Simulation summary

An ordered monolayer of the alcohol C4H10O (R-OH → RO* + ½ H2, R = butyl) on bare Cu(100) (3.94 molecules per nm², 1 per cell) was studied in rev-vdW-DF2, where its no. of gauche bonds in tails equals 0 per cell, its mean number of surface anchoring bonds equals 4 per molecule and its average distance from the adsorbate's O to the surface Cu atoms it is bonded to equals 2.17 Å.
An ordered monolayer of the alcohol C12H26O (R-OH → RO* + ½ H2, R = dodecyl) on adsorbate-free Pt(111) surface (molecules packed at 4.28 per nm², 2 to a cell) was studied in rev-vdW-DF2, where its no. of gauche bonds in tails equals 0 per cell, its mean number of surface anchoring bonds equals 1 per molecule and its average distance from the adsorbate's O to the surface Pt atoms it is bonded to equals 2.00 Å.
Within rev-vdW-DF2, an ordered monolayer of the carboxylic acid C5H10O2 (R-COOH → RCOO* + H*, R = butyl, H* on a surface anion) on bare hexagonal La₂O₃(0001) (molecules packed at 4.99 per nm², 2 to a cell) (remark: includes a rearrangement of the surface) is found to have a no. of gauche bonds in tails of 0 per cell, a mean number of surface anchoring bonds of 4 per molecule and an average distance from the adsorbate's O to the surface La atoms it is bonded to of 2.70 Å.
An ordered monolayer of the phosphonic acid C8H19O3P (R-PO(OH)2 → RPO3H* + H*, R = octyl, H* on a surface anion) on bare (1-102) surface of α-Al₂O₃ (molecules packed at 2.74 per nm², 2 to a cell) was studied in rev-vdW-DF2 (remark: protons moved, so the layer isn't quite the equation's product), where its no. of gauche bonds in tails equals 0 per cell, its mean number of surface anchoring bonds equals 2 per molecule and its average distance from the adsorbate's O to the surface Al atoms it is bonded to equals 1.83 Å.
Within rev-vdW-DF2, an ordered monolayer of the sulfonic acid C18H38O3S (R-SO3H → RSO3* + ½ H2, R = octadecyl) on adsorbate-free Rh(111) surface (molecules packed at 4.02 per nm², 1 to a cell) is found to have a no. of gauche bonds in tails of 0 per cell, a mean number of surface anchoring bonds of 3 per molecule and an average distance from the adsorbate's O to the surface Rh atoms it is bonded to of 2.22 Å.
An ordered monolayer of the phosphonic acid C12H27O3P (R-PO(OH)2 → RPO3H* + ½ H2, R = dodecyl) on adsorbate-free Re(0001) surface (molecules packed at 3.81 per nm², 1 to a cell) was studied in rev-vdW-DF2, where its no. of gauche bonds in tails equals 0 per cell, its mean number of surface anchoring bonds equals 3 per molecule and its average distance from the adsorbate's O to the surface Re atoms it is bonded to equals 2.33 Å.